Simulation summary

* Ru-Ni-Cu-Al compound RuNiCuAl3 (space group No. 99): MACE-MPA-0 (machine-learned potential) elastic constant C44 93.43 GPa, Poisson's ratio (Hill average) 0.282, longitudinal speed of sound in a polycrystal 6.409 km/s, transverse speed of sound in a polycrystal 3.531 km/s, elastic Debye temperature 498.9 K
* Zr-Sn compound Zr2Sn (space group No. 139): PET-OMat-S (machine-learned potential) elastic constant C44 74.78 GPa, Poisson's ratio (Hill average) 0.304
* Ta-Nb-Mo compound Ta2NbMo3 (space group No. 123): PET-OMat-S (machine-learned potential) elastic constant C44 41.39 GPa, Poisson's ratio (Hill average) 0.378, longitudinal speed of sound in a polycrystal 4.929 km/s, transverse speed of sound in a polycrystal 2.185 km/s, elastic Debye temperature 286.3 K
* K-Rb-Mg-Bi compound KRbMg2Bi2 (space group No. 99): PET-OMat-S (machine-learned potential) elastic constant C44 10.01 GPa, Poisson's ratio (Hill average) 0.231, longitudinal speed of sound in a polycrystal 2.709 km/s, transverse speed of sound in a polycrystal 1.603 km/s, elastic Debye temperature 159.9 K
* Co-Al compound Co7Al2 (space group No. 164): PET-OMat-S (machine-learned potential) elastic constant C44 59.10 GPa, Poisson's ratio (Hill average) 0.345, longitudinal speed of sound in a polycrystal 5.859 km/s, transverse speed of sound in a polycrystal 2.849 km/s, elastic Debye temperature 424.1 K
* Zr-V-Al compound Zr2V3Al (space group No. 166): SevenNet-0 (machine-learned potential) elastic constant C44 12.72 GPa, Poisson's ratio (Hill average) 0.442, longitudinal speed of sound in a polycrystal 4.982 km/s, transverse speed of sound in a polycrystal 1.602 km/s, elastic Debye temperature 210.5 K
* Ra4BiP3H4 (space group R3m): PET-MAD-S 1.6 (machine-learned potential) elastic constant C44 18.69 GPa, Poisson's ratio (Hill average) 0.342, longitudinal speed of sound in a polycrystal 2.671 km/s, transverse speed of sound in a polycrystal 1.308 km/s, elastic Debye temperature 143.4 K
* Mg-V-Rh compound Mg3VRh4 (space group No. 123): MACE-MPA-0 (machine-learned potential) elastic constant C44 73.21 GPa, Poisson's ratio (Hill average) 0.299, longitudinal speed of sound in a polycrystal 5.363 km/s, transverse speed of sound in a polycrystal 2.870 km/s, elastic Debye temperature 390.1 K